First-principles data

DFT (PBE) run on H4NaRb3 (C2) finished: formation energy from the elements = -0.13 eV atom⁻¹
r2SCAN meta-GGA run on Ba3HfO9Ti2 (Pmm2), +1.6% biaxial strain in the (001) plane finished: electron effective mass = 0.92 mₑ
DFT (PBEsol) run on CHfNZr (P4/mmm) (remark: without LO-TO splitting) finished: top zone-centre optical mode = 549 cm-1
DFT (PBE) run on Al8P2As3Sb3 (P3m1), -1.2% uniaxial strain along [0001] finished: average volume per atom = 25.0 Å^3/atom